We ran r2SCAN on Bi_As substitutional defect at a 30° Shockley partial with As core in GaAs in F-43m, cubic (Burgers vector 1/6⟨112⟩, line along ⟨110⟩, glide plane (111), core structure: glide set, with its core atoms paired along the line, one defect per 16.0 Å of line) and found that its distance from Bi to its nearest atom (at the core, charge 0) is 2.63 Å, its Löwdin charge of Bi (at the core, charge 0) is 0.33 e, its distance of its best site from the core's centre (charge 0) is 1.0 Å and its excess Voronoi volume of its best site in the clean core (charge 0) is 4.6 %.